Computed values

gas-phase reaction SiH3(iBu) → SiH2 + isobutane / ωB97M-V//PBE0-D3(BJ) / enthalpy of reaction at 298 K: 216.1 kJ/mol / reaction Gibbs energy, ΔrG, at T = 298 K and p = 1 bar: 174 kJ/mol / reaction Gibbs energy, ΔrG, at T = 500 K and p = 1 bar: 144 kJ/mol / reaction Gibbs energy, ΔrG, at T = 700 K and p = 1 bar: 116 kJ/mol
Mo(110) (clean surface), surface Mo atom (bonded to 10 Mo, and to O and C of the adsorbate; level with the adsorbate-free surface's top heavy atom; one of 2 alike) beside intact adsorbed RuCpEt(CO)2, at a coverage of 0.89/nm² / r2SCAN on r2SCAN+rVV10 geometries / Bader atomic charge q(Mo) in the electronic ground state: 0.34 e / final-state partial charge on Mo from Bader analysis, including the charge of the core hole: -0.12 e
amorphous phase of SiO2, one HF molecule, guest at the saddle point in one glass model's migration bottleneck, inside a ring with 7 Si and 7 O members, centred 2.22 Å from the nearest atom before gas insertion, tightest contact H to O 1.51 Å / r2SCAN+rVV10 (remark: a learned potential made the glass; one of the path's saddles is unconfirmed, so the barrier may be too low) / highest harmonic frequency of the guest (host atoms fixed): 3450 1/cm / rigid-host harmonic frequency ω of guest mode 2 (in descending order of frequency): 840 1/cm / 3rd highest harmonic vibrational wavenumber of the guest in the rigid glass: 680 1/cm / rigid-host harmonic frequency ω of guest mode 4 (in descending order of frequency): 300 1/cm / rigid-host harmonic frequency ω of guest mode 5 (in descending order of frequency): 180 1/cm
monoclinic InGaZnO4 (space group P2/m, No. 10), Vac(In)–N(O) pair, Ga and Zn ordered in rows, charge +2, on the In site with 6 O at 2.15 to 2.21 Å and the O site with 1 Ga at 1.94 Å and 3 In at 2.21 to 2.23 Å, atom: In with 6 O at 2.10 to 2.45 Å, 2.3 Å from the defect / HSE06 ΔSCF on r2SCAN geometries (remark: such values missed their lab check, which had only other elements) / ΔEB(In 3d) relative to the same site in the perfect lattice: 1.27 eV / In 3d core-level binding energy shift relative to the average over In sites in the perfect crystal: 1.24 eV
otherwise clean GaN(11-20), reaction H2O(g) + H* → OH* + H2(g) (exchange with a surface group; the molecule's H atom bonds to the surface group's H atom, and the rest of the molecule stays on the surface) at a surface Ga atom, 1.14 nm² cell / HSE06-D3(BJ)//r2SCAN+rVV10 (remark: its k-points omit Γ, so the gap may be too wide) / theoretical thin-slab band gap including surface states before the reaction: 3.53 eV / ε_HOMO of the starting slab relative to the vacuum level: -6.19 eV / vacuum-aligned lowest empty level of the slab before the surface reaction: -2.67 eV / theoretical band gap Eg of the thin slab with surface states at the transition-state geometry: 3.57 eV / theoretical E_LUMO − E_HOMO of the thin slab after the step (surface states counted, any volatile product removed): 3.59 eV / vacuum-aligned highest occupied eigenvalue of the slab in the final state without any gas-phase product: -6.55 eV
cubic Cu2O (space group Pn-3m, No. 224), H(i)–H(i) pair, charge 0, atom: Cu with 2 O at 1.84 to 1.85 Å, 3.2 Å from the defect / HSE06 ΔSCF on r2SCAN geometries (remark: such values missed their lab check, which had only other elements) / EB(Cu 2p) − EB(Cu 2p, perfect crystal): -0.12 eV
wurtzite AlN(0001) thin film sandwiched between NiAl(110) electrodes under short-circuit conditions, 8 cation layers thick, CsCl-type NiAl strained to match the film, abrupt interfaces, single domain / r2SCAN+rVV10 (remark: not checked against measurements; the electrode is strained by up to 6.0%) / film-center-to-bulk ratio of out-of-plane polarization: 101 %
4H-SiC (space group P63mc), Ti on Si's site next to a vacancy of C, 4H polytype, charge -1, spin 1/2, on the hexagonal site of C and the quasi-cubic site of Si, about Cs symmetry, nucleus: C with 4 Si at 1.88 to 1.90 Å, 6.33 Å from the atom with the most spin, mean of 2 alike / r2SCAN on HSE06 geometries / ∫(ρ↑ − ρ↓) dV over the atom's Voronoi cell: 0.010 electrons
the gas-phase reaction MoI4 + H2 → MoHI3 + HI / ωB97M(2)//PBE0-D3(BJ) (remark: not checked against measurements; oxidative addition wasn't searched) / single-step enthalpy barrier at 298 K from separated reactants: 136.1 kJ/mol
gas-phase dissociation PH2(NEt2) → PH(NEt2) + H / ωB97M-V//ωB97X-D3(BJ) (remark: not checked against measurements) / BDE(0 K): 3.11 eV
RuCl(CO)(a) → RuCl(a) + CO(a) at the Al-terminated RuAl(100) surface / rev-vdW-DF2 / stretched Ru-C bond length in the TS geometry (bond breaking): 2.83 Å / magnitude of the imaginary vibrational wavenumber at the saddle point, slab kept rigid: 118 1/cm / net adsorbate charge at the transition state from Bader analysis: -2.88 e / change in forward activation energy on including zero-point energy: -0.03 eV
freestanding MgO thin film with (100) surfaces and 8 cation layers derived from the Fm-3m rocksalt structure, under +2% biaxial strain, clean surfaces / one-shot HSE06 on r2SCAN+rVV10 orbitals and geometries (remark: not checked against measurements; the k-mesh can miss a band edge) / ionization energy averaged over both surfaces: 6.23 eV / electron affinity χ (two-surface average): 1.26 eV / theoretical bandgap (counting any surface states): 4.97 eV
In2O3 (amorphous), In atom (bonded to 6 O; to 5 O without the defect; 3.86 Å from the defect) at interstitial H (charge -1; as a hydroxyl; nearest metals In at 2.4 Å, In at 2.5 Å, In at 2.6 Å, In at 2.8 Å and In at 3.1 Å) / LAK on r2SCAN geometries (remark: such values missed their lab check, which had only other elements; a learned potential made the glass; the structure isn't a minimum in HSE06; metals trap two of the electrons, and in HSE06 such forms are almost never as stable as charge +1; includes a lasting rearrangement of the glass; the sign means little, as η is near 1) / nuclear quadrupole interaction constant C_Q(¹¹⁵In): 172 MHz
single gas-phase pair of neutral Ne and Cr atoms, state: lowest found, energy reference: free atoms / scalar-relativistic r2SCAN (remark: not checked against measurements) / interaction potential at an internuclear distance of 0.9 Å: 71.42 eV / interaction potential at an internuclear distance of 1 Å: 47.56 eV / interaction potential at an internuclear distance of 1.1 Å: 30.46 eV / interaction potential at an internuclear distance of 1.2 Å: 19.31 eV / interaction potential at an internuclear distance of 1.3 Å: 12.28 eV / interaction potential at an internuclear distance of 1.4 Å: 7.935 eV
dissociative attachment process e + BF3(OH2) → F⁻ + BF2(OH2) in the gas phase / PBE0-D3(BJ)//ωB97X-D3(BJ) (remark: not checked against measurements) / thermochemical threshold Eth(0 K): 3.94 eV
cyclo-CH2CH2CH2CH2CH adsorption structure on IrAl(110) with Al/Ir surface termination / rev-vdW-DF2 / net charge of the adsorbed species by Bader analysis: -0.19 e / adsorption-induced work function shift Δφ for a surface area of 1.02 nm² per adsorbate: -0.40 eV / ω_max of the adsorbate (harmonic): 3007 1/cm
dissociation of adsorbed CF3 into adsorbed CF2 and F on Rh(111) / rev-vdW-DF2 (remark: this method missed its lab check) / activation energy from the adsorbed reactant: 0.35 eV
Sn_Bi in free-standing monolayer BiOCl / dielectric-dependent range-separated hybrid r2SCAN / most stable charge state for EF at midgap: 1 e / highest stable charge state: 1 e / lower limit of the stable charge-state range: -1 e
H interstitial (H_i) near the interface, nitrided SiO2 on 4H-SiC polar faces, nitrided SiO2/4H-SiC(000-1) interface 2 (C face), 1.2 Å into the a-SiO2, bound to 1 N in the +1 charge state and 1 C in the -1 state / DFT-HSE06 (remark: one site in one model) / total spin magnetisation in charge state -1: 0.00 Bohr magnetons / shortest bond length of the H atom, to C, charge state -1: 1.092 Å / Q(H) from IAO analysis, charge state -1: 0.20 e
hydrogen-passivated silicon (110) surface outside the reaction site, reaction Si2H5* → SiH* + SiH4(g) (elimination from an adsorbed fragment; the group's SiH3 leaves with one of its own H atoms) at two bonded surface atoms (Si-Si2H5 and Si-H), slab model with a 1.25 nm² lateral cell / ωB97M-V//r2SCAN+rVV10 (remark: not checked against measurements; no saddle was found) / activation energy Ea: 2.22 eV
bare Cu(111), surface Cu atom (bonded to 9 Cu, and to Cl of the adsorbate; level with the adsorbate-free surface's top heavy atom; one of 6 alike) beside reacted SO2Cl2 (split into O2S (on Cu) and 2 × Cl (on Cu)), coverage 1.14 per nm² / RPBE ΔSCF on r2SCAN+rVV10 geometries (remark: its lab check passed, but had no case like this; other products may be lower) / Cu 2p3/2 BE (vs. EF, one-point calibration to experiment): 932.58 eV / copper 2p3/2 core-electron binding energy shift (ΔCEBE) from the same level in the substrate: -0.23 eV
CuAu I / RPBE (remark: not checked against measurements; the lattice has imaginary phonons at 295 K in one or more functionals) / AFS (sum of spin-up and spin-down): 36.7 Å⁻² / average Fermi velocity: 11.6 ×10⁵ m/s / g(EF), electronic density of states per atom at the Fermi level: 0.308 states/(eV atom)
HexSH adsorbed on TiN(111), with a full layer of O in the places of the next N, and H on one O in three, 0.62 intact molecules per nm² / r2SCAN+rVV10 (remark: an idealized termination) / net charge of the adsorbed species by Bader partitioning: 0.07 e / adsorbate-induced work function change: -0.20 eV
gas-phase ion-pair formation e⁻ + BH2(NEt2) → BH(NEt2)⁺ + H⁻ + e⁻ / B2GP-PLYP-D3(BJ)//ωB97X-D3(BJ) (remark: not checked against measurements) / thermochemical threshold Eth(0 K): 9.94 eV